Computed values

Task: estimate the MACE-MPA-0 (machine-learned potential) result for Ga3InN4 [I4/mmm] (constrained to the Sc3InN4 lattice).
Answer: frequency of the lowest Γ-point optical mode (negative values denote imaginary frequencies) -224.6 cm^-1

Task: estimate the PBE+D3(BJ) result for L12 NbRu3 (biaxially strained by -1.6% in the (001) plane).
Answer: frequency of the lowest Γ-point optical mode (negative values denote imaginary frequencies) 147.2 cm^-1